* A15 Mo$_{3}$Pt (Pm$\bar{3}$n): vdW-DF3-opt1 D(E) averaged from about 0.2 eV below to about 0.2 eV above E$_{F}$ 0.914 states/eV per atom
* VRe2 (Fd-3m): hybrid DFT (HSE06) magnetic moment 0.61 μB per atom
* ordered Si$_{0.5}$Ge$_{0.5}$S$_{2}$ (I$\bar{4}$), -3% equibiaxial strain in (100), other strain components zero: hybrid DFT (HSE06) calculated E$_{gap}$ 3.62 eV
* CoPd$_{3}$Sn$_{4}$ (P$\bar{3}$m1), keeping the CoCu$_{3}$Sn$_{4}$ lattice: MACE-MPA-0 (machine-learned potential) C44 54.25 GPa, Poisson's ratio (Hill) 0.379, polycrystalline longitudinal sound velocity 4.602 km s⁻¹, transverse sound velocity v$_{t}$ of the polycrystalline aggregate 2.029 km s⁻¹, Debye temperature (elastic) 256.9 K
* ordered Rb$_{1.5}$K$_{0.5}$CuSb (Pm), -2.4% axial strain in the [100] direction: TASK calculated E$_{gap}$ 1.90 eV
* Cr$_{2}$PtRh$_{5}$ (I4/mmm): DFT-PBEsol theoretical density 12.73 g/cc, ⟨d$_{NN}$⟩ 2.656 Å, a-axis lattice constant 5.320 Å, c lattice constant 7.503 Å, mean Cr-site bond distance (CN = 12) 2.657 Å
* OsPd$_{4}$Sc$_{5}$ (P4/mmm): MS0 cell volume per atom 17.6 Å³ per atom
* As$_{4}$BeMgSi$_{2}$ (I$\bar{4}$), -3% equibiaxial strain in (001), other strain components zero: DFT (LDA) calculated E$_{gap}$ 0.92 eV
* ordered Zr$_{0.75}$Hf$_{0.25}$Se$_{0.5}$Te$_{1.5}$ (P2/m), +2.4% biaxial strain parallel to (010): rev-vdW-DF2 D(E) averaged from about 0.4 eV below to about 0.4 eV above E$_{F}$ 0.297 states/eV per atom, E(ε) − E(0) 5.934 meV atom⁻¹, average in-plane stress (tensile positive) 1.271 GPa
* PoSe$_{3}$ (Im$\bar{3}$m), +0.75% biaxial strain parallel to (001): PBEsol+SOC D(E) averaged from about 0.2 eV below to about 0.2 eV above E$_{F}$ 0.545 states/eV per atom, Fermi velocity averaged over the Fermi surface 10.86 10⁵ m/s
* B2 lead monoselenide, under 6 GPa pressure: DFT (LDA) calculated E$_{gap}$ 0.00 eV; vs measured: PbSe (halite, Fm-3m) at ambient pressure: band gap = 0.26 eV (298 K)
* ordered Mg$_{0.5}$Hg$_{0.5}$SiAs$_{2}$ (Aem2): DFT (r2SCAN) (remark: doubtful: it includes the strain energy of another functional's geometry) total-energy difference E − E(ordered I$\bar{4}$) 39.38 meV atom⁻¹